First-principles data

Crystal	Symmetry	Case	Functional	Average DOS within approximately ±0.4 eV of the Fermi level [states/eV per atom]
Y5S7	C2/m	neutral S interstitial, 36-atom cell	HSE06	0.084